ordered CaS0.8Se0.2 (#12); mTASK; hole mass (harmonic mean over directions): 0.647 m_e
K2SF4Cl2 (#87); mBEEF; hole mass (harmonic mean over directions): 1.428 m_e
YGaO2S (#99); vdW-DF3-opt2; hole mass (harmonic mean over directions): 0.702 m_e
CaS2 (I4/mcm); LDA; hole mass (harmonic mean over directions): 0.417 m_e; shear modulus (Hill average): 42.74 GPa; Young's modulus (Hill average): 106.2 GPa; elastic constant C11: 118.5 GPa; elastic constant C12: 73.36 GPa